Calculated properties

Task: estimate the DFT-PBEsol result for Ga₂La₂Te₃Se (Pm).
Answer: electron effective mass 0.52 mₑ